First-principles data

r2SCAN+rVV10 predicts that C12H6O4S4 [P2_1/c] has an effective mass of electrons at an angle of 12° to [101] of 0.84 mₑ and an effective mass of electrons at an angle of 8° to [10−1] of 3.8 mₑ.

r2SCAN+U+rVV10 gives Br2Cl4Rb2W [I4/mmm] an effective mass of electrons in the (001) plane of 1.4 mₑ.

r2SCAN+rVV10 gives C15H8Br2O3 [P-1] an electron effective mass at 6° from the a axis of 11 mₑ and a me* (6° from [001]) of 36 mₑ.

r2SCAN+rVV10 gives C12H17FN2O3 [P-1] an electron effective mass at 11° from the normal to the ac plane of 0.92 mₑ and an electron effective mass at 7° from the a axis of 8.4 mₑ.

r2SCAN+rVV10 predicts that Cl6NbRb2Tl [I4/m] has an effective mass of electrons in the (001) plane of 2.9 mₑ.

DFT-r2SCAN gives AuCs3Si4 [Pmmn] an electron effective mass along c of 0.36 mₑ, an effective electron mass in the b direction of 1.0 mₑ and an electron effective mass along a of 1.0 mₑ.

DFT-r2SCAN gives N5Pr4Sm [I4] an effective mass of electrons in the (001) plane of 0.079 mₑ and an electron effective mass along c of 1.4 mₑ.

DFT-r2SCAN gives BeN4Si2Zn [I-4] an effective mass of electrons in the (001) plane of 0.37 mₑ and an electron effective mass along c of 0.70 mₑ.